DFT results

r2SCAN+rVV10 gives the ligand transfer F* + Ga(NMe2)3 → NMe2* + GaF(NMe2)2, which hands NMe2 to a top Zr atom (originally bonded to 6 F) on β-ZrF4(100) slab (1.54 nm² cell) a TS Bader partial charge on the reacting Zr atom of 2.78 e, a TS Bader partial charge on the reacting F atom of -0.75 e, a TS Bader partial charge on the reacting Ga atom of 1.74 e and a TS Bader partial charge on the reacting N atom of -1.24 e.